Simulation summary

We ran SCAN on a two-dimensional (2D) nanosheet of HfNBr and found that its electron affinity is 4.28 eV.

We ran PBEsol on Ti<sub>3</sub>Co<sub>3</sub>Ge<sub>2</sub>Si (space group P-6, no. 174) (+3.6% [1-100] uniaxial strain) and found that its density of states within about 0.2 eV of the Fermi level is 0.858 states/eV per atom, its energy relative to the unstrained cell is 11.04 meV/atom and its uniaxial stress, positive in tension is 7.212 GPa.

We ran PBE+D3(BJ) on Sr2CuO2I2 (space group I4/mmm) (-0.8% uniaxial strain along [110]) and found that its volume is 22.7 Å³/atom.

When Ta4Pb4C5Ge3 (space group P3m1) is calculated with vdW-DF-C09, the density of states within about 0.4 eV of the Fermi level is 0.526 states/eV per atom.

We ran PBEsol on InGaO<sub>3</sub> (space group Cm, no. 8) (+0.75% [010] uniaxial strain) and found that its energy relative to the unstrained cell is 0.315 meV/atom and its uniaxial stress, positive in tension is 1.301 GPa.

When NiAg (space group R-3m) is calculated with r2SCAN (remark: doubtful), the density of states within about 0.2 eV of the Fermi level is 0.925 states/eV per atom.

When Au<sub>2</sub>CuSn<sub>3</sub> (space group C2/m, no. 12) ((001) biaxial strain, ε = +1%) is calculated with LDA, the density of states within about 0.4 eV of the Fermi level is 0.389 states/eV per atom.

When Mg<sub>3</sub>Cd<sub>3</sub>SeTe<sub>5</sub> (space group P3m1, no. 156) (+4.5% [11-20]/[1-100] shear strain) is calculated with PBE, the computed band gap is 1.05 eV.